First-principles data

orthorhombic Al2NP in No. 31 was studied in DFT-PBEsol, where its energy of formation equals -0.79 eV per atom. Ca2ZrO2Se2 in I4/mmm was studied in mBEEF, where its energy of formation equals -2.70 eV per atom. Within MACE-MPA-0 (machine-learned potential), rhombohedral Hf3Cr2C4N in No. 160 is found to have an energy of formation of -0.66 eV per atom. Within DFT (LDA), trigonal NiCu10Al3 in No. 156 (remark: doubtful: it includes the strain energy of another functional's geometry) is found to have an energy of formation of -0.01 eV per atom.